[LDA] Mg5Se4Te (I-4m2) (remark: without LO-TO splitting): highest optical phonon frequency at Γ = 333 cm-1